monoclinic Cd4Zn2S3Te3 in Cm, monoclinic, under biaxial strain of +0.5% in the (001) plane by DFT-PBEsol -> energy relative to the unstrained cell 0.329 meV/atom, mean in-plane stress, positive in tension 0.486 GPa
wurtzite BeO in P63mc, +5.4% shear strain between [11-20] and [1-100] by DFT-PBEsol -> energy relative to the unstrained cell 9.746 meV/atom, shear stress 8.442 GPa